Compound & System & Method & Remark & Minimum interatomic distance to Ir [Å] \\
\hline
interstitial Ir in amorphous ZrO₂ & q = +3, average of the lowest-energy sites of the cells & r²SCAN & this method missed its lab check; a learned potential made the glass & 2.01 \\
interstitial Ir in amorphous TiSi₂O₆ & q = +2, average of the lowest-energy sites of the cells & r²SCAN & this method missed its lab check; a learned potential made the glass & 1.92 \\
interstitial Ir in amorphous Na₂Si₂O₅ & q = +3, average of the lowest-energy sites of the cells & r²SCAN & this method missed its lab check; a learned potential made the glass & 1.91 \\
interstitial Ir in amorphous LaAlO₃ & q = +2, average of the lowest-energy sites of the cells & r²SCAN & this method missed its lab check; a learned potential made the glass & 1.94 \\